DFT results

DFT (PBEsol) gives ZrTi₃O₈ (#21) (remark: doubtful: it includes the strain energy of another functional's geometry) a ΔH_f of -3.22 eV per atom.
DFT (PBEsol) gives Ge2Sb2Se5 (Cm) a ΔH_f of -0.22 eV per atom.
DFT (PBE) predicts that ZnHgAsBr (#156) has a ΔH_f of -0.30 eV per atom.
DFT (PBE) predicts that InGa3Sb4 (Pm) has a ΔH_f of -0.13 eV per atom.
PBE+U predicts that LiV2O4 (Imma) has a ΔH_f of -2.50 eV per atom.
DFT (PBE) predicts that Y2Sc2InGa2N7 (Imm2) (remark: doubtful: it includes the strain energy of another functional's geometry) has a ΔH_f of -0.91 eV per atom.
SevenNet-l3i5 (machine-learned potential) gives Mn₄FeNiB₄ (#12) a ΔH_f of -0.35 eV per atom.
MACE-MPA-0 (machine-learned potential) predicts that Pd3Ni3GeSi2 (Pm) has a ΔH_f of -0.54 eV per atom.
DFT-LDA predicts that PdTeSe (#156) (remark: doubtful: it includes the strain energy of another functional's geometry) has a ΔH_f of -0.32 eV per atom.
PET-OMat-S (machine-learned potential) gives HfCrN₂ (#187) a ΔH_f of -0.84 eV per atom.
r2SCAN meta-GGA gives HgZnTe₂ (#160) (remark: doubtful: it includes the strain energy of another functional's geometry) a ΔH_f of -0.35 eV per atom.
PET-OMat-S (machine-learned potential) gives HgZnS₂ (#156) a ΔH_f of -0.43 eV per atom.
DFT (PBE) gives CoPd (#194) (remark: doubtful: it includes the strain energy of another functional's geometry) a ΔH_f of 0.11 eV per atom.
SevenNet-l3i5 (machine-learned potential) predicts that ZnIn2PbO6 (P-6m2) has a ΔH_f of -1.17 eV per atom.
r2SCAN meta-GGA gives Pd4Cu5Sn3 (P3m1) (remark: doubtful: it includes the strain energy of another functional's geometry) a ΔH_f of -0.22 eV per atom.
PET-OMat-S (machine-learned potential) gives antiperovskite Sc3BIn (Pm-3m) a ΔH_f of -0.39 eV per atom.
DFT (PBE) predicts that GeSiO4 (P-3m1) has a ΔH_f of -2.09 eV per atom.
DFT (PBE) predicts that Tm₃Ni₆Tl₂ (#229) has a ΔH_f of -0.28 eV per atom.
SevenNet-0 (machine-learned potential) predicts that HfMo₃N₄ (#10) has a ΔH_f of -0.72 eV per atom.
r2SCAN meta-GGA gives In₇P₄As₃ (#8) (remark: doubtful: it includes the strain energy of another functional's geometry) a ΔH_f of -0.39 eV per atom.
DFT-LDA predicts that Nb₄FeSi (#124) has a ΔH_f of -0.36 eV per atom.
PBE+U gives Sr₂MnZn₂F₁₀ (#12) a ΔH_f of -3.27 eV per atom.
MACE-MPA-0 (machine-learned potential) predicts that RuCuAl4 (P4/mmm) has a ΔH_f of -0.33 eV per atom.
DFT (PBEsol) gives Ga6Sb5Bi (P-4m2) (remark: doubtful: it includes the strain energy of another functional's geometry) a ΔH_f of -0.08 eV per atom.
DFT (PBEsol) gives La₂ScAlO₆ (#123) a ΔH_f of -3.45 eV per atom.
DFT-LDA predicts that Au₃Sn (#187) has a ΔH_f of 0.07 eV per atom.
SevenNet-0 (machine-learned potential) gives PtCoAl₂ (#123) a ΔH_f of -0.81 eV per atom.
DFT (PBE) gives Cr₂WVN₄ (#156) (remark: doubtful: it includes the strain energy of another functional's geometry) a ΔH_f of -0.58 eV per atom.
PET-MAD-S 1.6 (machine-learned potential) predicts that magnesium germanium nitride (MgGeN₂) (#166) has a ΔH_f of -0.52 eV per atom.
SCAN predicts that PtCu (P-6m2) has a ΔH_f of -0.21 eV per atom.
DFT (PBEsol) predicts that tin monocarbide (SnC) (#186) has a ΔH_f of 0.75 eV per atom.
PBE+U predicts that KNiMo₂O₈ (#164) has a ΔH_f of -1.85 eV per atom.